## gas-phase reaction Ru(CO)4(thf) → Ru(CO)3(thf) + CO, thf: tetrahydrofuran
a collision-limit estimate on CCSD(T)//PBE0-D3(BJ) results
remark: not checked against measurements
upper limit of log10 k∞ (k∞ in s⁻¹) at 200 °C: 7.6
upper limit of log10 k∞ (k∞ in s⁻¹) at 300 °C: 9.4
upper limit of log10 k∞ (k∞ in s⁻¹) at 400 °C: 10.6